Simulation summary

Formula & Space group & Case & Functional & Remark & Result \\
\hline
Ti$_4$SiCN$_2$ & Pmm2, no. 25 & - & HISS & - & V/N 12.7 Å³/atom \\
ordered Ba$_{0.5}$Ca$_{0.5}$AgAs$_{0.25}$P$_{0.75}$ & Cm, no. 8 & - & PET-MAD-S 1.6 (machine-learned potential) & - & E$_{form}$ -0.89 eV atom⁻¹ \\
GaCl & C2/m, no. 12 & under +1.2% shear between [100] and [010] & HSE06+D3 & - & calculated energy gap 1.32 eV \\
BiYNa$_2$O$_4$ & P2/m, no. 10 & - & optB86b-vdW & - & E$_{form}$ -2.27 eV atom⁻¹ \\
InGa5Al2P8 & R3m & - & PET-OMAD-S (machine-learned potential) & - & single-crystal elastic constant C44 36.15 GPa; Voigt-Reuss-Hill Poisson ratio ν$_{VRH}$ 0.272; Vickers hardness predicted by an empirical model 6.270 GPa; longitudinal sound velocity v$_l$ (polycrystalline) 5.896 km s⁻¹; polycrystalline shear wave velocity 3.301 km s⁻¹; Debye temperature from elastic constants 397.5 K \\
TiTlAuAg$_2$S$_4$ & P$\bar{4}$2m, no. 111 & - & HSE06 & without LO-TO splitting & ω$_{max}$(Γ) 396 cm-1 \\
SnAlNb$_6$ & Pm$\bar{3}$, no. 200 & - & HSEsol & - & V/N 17.4 Å³/atom \\
MoVSe$_3$Te & P3m1, no. 156 & - & rVV10 & - & single-crystal elastic constant C44 11.65 GPa; maximum atom-resolved spin moment 0.924 μB; Voigt-Reuss-Hill Poisson ratio ν$_{VRH}$ 0.260 \\
AlAg$_2$BS$_4$ & I$\bar{4}$, no. 82 & +0.75% equibiaxial strain in (001) & PBEsol & - & strain energy 0.531 meV per atom; half-trace of the in-plane stress tensor (compression negative) 0.622 GPa \\
In3GaSb4 & R-3m & - & HISS & - & V/N 26.6 Å³/atom \\
Zn$_4$BeS$_4$Te & R3m, no. 160 & -3.6% [11$\bar{2}$0] uniaxial strain & HSE06 & - & lattice parameter along the a axis 3.869 Å; c-axis length 47.86 Å; crystallographic density D$_x$ 4.339 g cm⁻³; average nearest-neighbour interatomic distance 2.295 Å; minimum first-shell coordination distance d$_{min}$ of Be 2.080 Å; maximum first-shell bond length around beryllium 2.379 Å \\
InCu$_2$ & Cmcm, no. 63 & +1% equibiaxial strain in (001) & WC & - & near-Fermi-level density of states (DOS, window half-width ≈ 0.2 eV) 0.282 states/eV per atom \\
LaNiPdAs2 & F222 & - & HSE06 & - & V/N 18.2 Å³/atom \\
Mg2NiO3 & Immm & -1.5% uniaxial strain along [100], other dimensions held & OFR2 & - & maximum atom-resolved spin moment 1.507 μB; strain energy 2.476 meV per atom; applied uniaxial stress (σ > 0 for tension) -5.501 GPa \\
HgNa$_2$S$_2$ & I4/mmm, no. 139 & - & HSE06 & - & calculated energy gap 2.60 eV \\
NbNaS$_3$ & R$\bar{3}$, no. 148 & - & SevenNet-0+D3(BJ) (machine-learned potential) & - & single-crystal elastic constant C44 7.91 GPa; Voigt-Reuss-Hill Poisson ratio ν$_{VRH}$ 0.380; longitudinal sound velocity v$_l$ (polycrystalline) 3.921 km s⁻¹; polycrystalline shear wave velocity 1.725 km s⁻¹; Debye temperature from elastic constants 206.8 K \\